With DFT-r2SCAN, we obtain for K2CuIO6 (space group R3) an energy gain of noncollinear order over the lowest collinear state of 0.6 meV per magnetic atom, a non-collinear energy gain ΔE at fixed cell and atomic positions of 0.5 meV per magnetic atom, a noncoplanar energy gain ΔE vs. the lowest collinear or coplanar spin arrangement of 0.0 meV per magnetic atom, a stabilisation energy of the lowest-energy order found (collinear or non-collinear) with respect to the candidate's own magnetic order of 1.0 meV per magnetic atom, a relative spin angle θ for the closest neighbors that are not collinear of 120 ° and a net moment per magnetic atom from an unconstrained noncollinear calculation of 0.00 Bohr magnetons.
With r2SCAN+rVV10, we obtain for rhombohedral AgBi2SbO6 (space group R3, rhombohedral) a D_calc of 8.62 g/cc, a formation energy ΔEcp relative to the most competing phases of 72 meV atom⁻¹ and a cohesive energy of the solid of 4.07 eV/atom.
With DFT-PBE, we obtain for Ca2TaN3 (space group C2/m) a total magnetic moment per atom of 0.00 μB/atom.
Calculations on tetragonal Li3CuO3 (space group P42/mnm, tetragonal) with DFT-r2SCAN yield a D_calc of 3.29 g/cc, a formation energy ΔEcp relative to the most competing phases of -44 meV atom⁻¹ and a cohesive energy of the solid of 4.08 eV/atom. In the lab, it shows a density of 3.17 g/cm³ (Li3AuO3 type, powder).
With PBE+U, we obtain for quadruple perovskite LaCu3Fe4O12 a ΔHf of -1.60 eV/atom.
With DFT-r2SCAN, we obtain for rhombohedral SrGaO(BO3) (space group R3, rhombohedral) a high-frequency dielectric constant ε∞ (r2SCAN) of 3.19.
With DFT-r2SCAN, we obtain for monoclinic Nd2CoCrO6 (space group P21/c, monoclinic) a mean atomic volume of 11.2 Å3/atom.
Calculations on trigonal Li5Ni2F12 (space group P312, trigonal) with r2SCAN+U yield a largest local moment of 2.24 Bohr magnetons and a Js of 0.20 T.
Calculations on hexagonal V2CN (space group P63/mmc, hexagonal) with DFT-r2SCAN yield a mean atomic volume of 8.9 Å3/atom.
Calculations on trigonal CoHfF6 (space group P312, trigonal) with r2SCAN+U yield a ΔHf of -3.42 eV/atom.
With DFT-HSE06, we obtain for orthorhombic Cu2ZnCl4 (space group Pmn21, orthorhombic) a calculated smallest direct gap of 3.20 eV.
Calculations on monoclinic Y2CuGe2 (space group C2/m, monoclinic) with DFT-r2SCAN yield a ΔHf of -0.80 eV/atom.
With DFT-r2SCAN, we obtain for trigonal CsNaCrO4 (space group P3, trigonal) a compression modulus of 31 GPa.
Calculations on TiBO3 (space group C2/c) with r2SCAN+U+rVV10 yield a D_calc of 3.76 g/cc and a formation energy ΔEcp relative to the most competing phases of -77 meV atom⁻¹.
Calculations on tetragonal Tl2MoCl6 (space group I4/mmm, tetragonal) with r2SCAN+U+rVV10 yield a ΔHf of -1.20 eV/atom.
Calculations on orthorhombic VO (space group Pbcm, orthorhombic) with r2SCAN linear response yield a spin-wave speed c from linear-response exchange parameters of 112.1 km s⁻¹.
With r2SCAN+U, we obtain for BeCoO2 (space group Pna21) a spin polarisation of the current along its most favourable direction of 0.0 %, a maximal altermagnetic spin-splitting energy of 0.00 eV, an average altermagnetic (AM) splitting of opposite-spin bands of 0.000 eV and an energy by which the lowest altermagnetic ordering is favored over its best non-AM competitor of -2.5 meV per magnetic atom.
With r2SCAN+U, we obtain for monoclinic Fe2OF3 (space group C2/m, monoclinic) a calculated band gap Eg of 1.14 eV.
With optB86b-vdW, we obtain for rhombohedral NBrCl4 (space group R3m, rhombohedral) a mean atomic volume of 25.0 Å3/atom.
With r2SCAN+rVV10, we obtain for monoclinic BaGa2SnSe6 (space group C2/c, monoclinic) a calculated band gap Eg of 0.00 eV. In the lab, BaGa2SnSe6 (trigonal, R3) shows a band gap of 1.95 eV.
Calculations on tetragonal RbZn4As3 (space group P4/mmm, tetragonal) (gap: HSE06, wavelength: 589, thickness: 500) with an independent-particle absorption spectrum (r2SCAN, shifted to HSE06's gap) yield a calculated optical absorption edge minus bandgap of 1.04 eV, a polarization-dependent absorption edge shift of 0.15 eV, an absorption coefficient at 589 nm of 4.31 per μm, a photovoltaic efficiency limit for an absorber thickness of 500 nm of 11.2 %, a real part of the complex refractive index at 589 nm of 3.76 and a refractive-index anisotropy at 589 nm of 0.172.
Calculations on tetragonal Rb2AgF5 (space group P4/mmm, tetragonal) with DFT-r2SCAN yield a ΔHf of -2.15 eV/atom.
Calculations on rhombohedral MgTiO2 (space group R3m, rhombohedral) with r2SCANh yield a calculated smallest direct gap of 2.28 eV, a D_calc of 4.64 g/cc and a formation energy ΔEcp relative to the most competing phases of 108 meV atom⁻¹.
Calculations on triclinic LiHSO4 (space group P1, triclinic) with G0W0 with the Bethe-Salpeter equation (from r2SCAN) yield a lowest direct exciton energy (G0W0+BSE) of 8.33 eV and a calculated exciton binding energy included in the optical gap of 1.85 eV.